Simulation summary

r2SCAN meta-GGA gives ordered LaRhSi0.5Ge0.5N [#74] a density of states within about 0.4 eV of the Fermi energy of 0.336 states/eV per atom.
GW (G0W0 from HSE06) gives HgSb2SeSCl2 [#8] (under biaxial strain of +1% in the (100) plane) a calculated band gap E_g of 2.35 eV.
DFT-LDA predicts that Ag5Al4 [#71] (biaxially strained by +2.4% in the (010) plane, cell otherwise fixed) has a density of states within about 0.2 eV of the Fermi energy of 0.377 states/eV per atom.
GGA-PBEsol gives Ti4MoCu3 [P4/mmm] (-0.8% uniaxial strain along [100]) a calculated band gap E_g of 0.00 eV.
SevenNet-0 (machine-learned potential) gives MnFe8Ni3 [Pmmm] (remark: without LO-TO splitting) a highest phonon wavenumber at q = 0 (without LO–TO splitting) of 303 1/cm.
r²SCAN+rVV10 predicts that molybdic oxide-II [#11] ([100]–[010] shear strain: +1.5%) has a median optical transition energy of 5.896 eV, an energy relative to the unstrained structure of 0.626 meV per atom and a shearing stress of 1.071 GPa.
GGA-PBEsol predicts that Y3FeGa5 [P-62m] has a mass density of 6.617 g/cm3, a mean nearest-neighbour distance of 2.687 Å, an a-axis lattice constant of 6.831 Å, a lattice parameter c of 4.168 Å and an average Ga-site bond length (first coordination sphere) of 2.915 Å.
HSE06 hybrid DFT gives Li3NbS3Se [R3m] an atomic volume of 28.8 Å³ per atom.
GGA-PBEsol predicts that Ru2MoNiAl4 [#99] has a density of states within about 0.2 eV of the Fermi energy of 0.684 states/eV per atom, an isotropic shear modulus μ (Hill approximation) of 87.81 GPa, a Hill-averaged Young's modulus of 229.1 GPa, an elastic tensor component C11 of 267.8 GPa, an elastic tensor component C12 of 174.9 GPa and an elastic tensor component C13 of 149.3 GPa.
HSE06 hybrid DFT predicts that ordered SrHf0.5Ti0.5O3 [#87] ([001]–[110] shear strain: +3%) has a mean nearest-neighbour distance of 2.094 Å, a minimum first-shell coordination distance d_min of Sr of 2.586 Å and a maximum first-shell bond length around strontium of 3.154 Å.
GW (G0W0 from PBEsol) predicts that GaAl2PAs2 [#44] (biaxially strained by -3% in the (100) plane, cell otherwise fixed) has a calculated band gap E_g of 1.70 eV.
GGA-PBEsol predicts that PuIn3 [#123] (under biaxial strain of +1.6% in the (001) plane) (remark: not the ground state) has an atomic volume of 24.4 Å³ per atom.
GGA-PBEsol predicts that FePbTeO6 [#149] has a formation enthalpy of -1.23 eV atom⁻¹.
r²SCAN+D3(BJ) gives ordered ReS0.5Se1.5 [#156] an atomic volume of 20.1 Å³ per atom.
HSE06 hybrid DFT predicts that AuIn2 [#140] has a calculated band gap E_g of 0.00 eV. When AuIn2 (Fm-3m) is measured, the band gap is 0 eV (a metal, no gap).
r2SCAN meta-GGA gives anatase titania [#141] ([001]–[110] shear strain: +0.75%) (remark: doubtful) a hole effective mass (harmonic mean over directions) of 1.471 mₑ. In the lab, unstrained TiO2 (anatase, I41/amd) shows a hole mass of 0.8 m_e.